DFT results

When ZrSnS4 [C2/m] is calculated with HISS, the theoretical minimum direct band gap is 2.468 eV.
We ran PBEsol on a (111)-oriented surface of NbRh3 [Pm-3m] (slab thickness = 8.9 Å) and found that its vacuum work function is 5.0 eV.